Simulation summary

IrCu2Al4 (Cmmm); v2-sregTM; electronic DOS in a window of about ±0.2 eV centered on the Fermi energy: 0.246 states/eV per atom